Computed values

SevenNet-l3i5 (machine-learned potential) gives Cu2RhCo3Mo2 (space group C222) a bulk modulus of 234 GPa.

DFT (PBEsol) gives TiZr2HfN4 (space group P3m1) a bulk modulus of 270 GPa.

r2SCAN meta-GGA predicts that AlIrO4 (space group Cmmm) has a bulk modulus of 251 GPa.

r2SCAN meta-GGA predicts that Sc2SbSe (space group C2/m) has a bulk modulus of 76 GPa.